First-principles data

At the BLYP level, a Sc dopant on a Sr site in tetragonal perovskite SrHfO3 (1 in 6) (remark: doubtful: the cell's symmetry or starting geometry may have kept it from a lower structure) shows a calculated widest band gap in the vicinity of the Fermi level of 4.068 eV and a calculated occupied-unoccupied gap of 0.032 eV. As measured, undoped SrHfO3 (cubic perovskite, Pm-3m) has a band gap of 6.1 eV.
According to HSE06, a neutral Te vacancy (site 2 of 5) in Cd2Zn4SeTe5 [P3m1] (36-atom cell, from the pure elements) (remark: doubtful: it includes the strain energy of another functional's geometry) has a formation enthalpy of 3.29 eV.
At the PBEsol level, a Cu dopant on a Si site in fluorite-type NiSi2 (1 in 32) (remark: doubtful) shows a D(E) averaged from about 0.4 eV below to about 0.4 eV above E_F of 0.287 states/eV per atom.
At the r2SCAN level, SnHfS3 [Pnma] shows a ΔH_f of -1.31 eV/atom.
According to HSE06, a neutral vacant Sr site (site 1 of 2) in RaSr3S4 [Cmmm] (32-atom cell) has a calculated widest band gap in the vicinity of the Fermi level of 2.762 eV, a calculated occupied-unoccupied gap of 0.079 eV, a M_tot per cell of 2 Bohr magnetons and a highest spin magnetic moment among all atomic sites of 0.393 Bohr magnetons.
At the MS-B86bl level, La5Ru2Ga [Fmmm] shows a D(E) averaged from about 0.4 eV below to about 0.4 eV above E_F of 0.871 states/eV per atom.
According to PBEsol+DMFT, a neutral vacant N site (site 1 of 2) in Sr3VN3 [Cmcm] (28-atom cell) has a largest lasting magnetic moment of any d shell in the paramagnetic regime of 1.342 Bohr magnetons and a largest instantaneous d-electron local moment of 2.064 Bohr magnetons.
According to r2SCAN+SOC, an Ir dopant on a Pt site (4-fold site) in Ba2Pt3AuGa4 [P-4m2] (1 in 12) has a D(E) averaged from about 0.4 eV below to about 0.4 eV above E_F of 0.522 states/eV per atom.
According to r2SCAN, a (010)-oriented baddeleyite-type ScOF surface (10.2 Å film) has a calculated bandgap energy of 3.09 eV.
According to HSE03, a Si dopant on a Ti site in tausonite (SrTiO3) (1 in 8) has a calculated widest band gap in the vicinity of the Fermi level of 3.042 eV and a calculated occupied-unoccupied gap of 3.042 eV. In experiments on undoped SrTiO3 (Pm-3m), the band gap is 3.2 eV (bulk).
According to HSE06, Ag5Cu3 [C2/m] has a calculated bandgap energy of 0.00 eV.
At the r2SCAN level, the (11-20) surface of In3Se [R-3m] (7.8 Å film) shows a work function Φ of 3.95 eV.
At the PBEsol level, a (010)-oriented Sc6IrCo5 surface [Cmmm] (19.7 Å film) shows a work function Φ of 3.93 eV.
According to PET-MAD-S 1.6 (machine-learned potential), a (101)-oriented Cu2ZnI4 surface [I-42m] (10.6 Å film) has a surface energy per unit area of 0.14 J m⁻².
According to PBEsol, a (010)-oriented CN surface [Pnnm] (15.8 Å film) has a calculated bandgap energy of 0.00 eV.
According to PBEsol, SrBe2PAs [I4mm] has a ΔH_f of -0.67 eV/atom.